crystal; functional; activation energy relative to the separately adsorbed reactants [eV]
elementary step cyclo[C(CHCH3)CHCHCHCH]* + O* -> cyclo[C(CHCH2)CHCHCHCH]* + OH* on the Ru(10-11) surface; RPBE//rev-vdW-DF2; 1.37